DFT results

revPBE predicts that ordered Zr0.25Ti1.75N (space group Amm2, #38) (remark: doubtful: it includes the strain energy of another functional's geometry) has an enthalpy of formation of -1.32 eV/atom.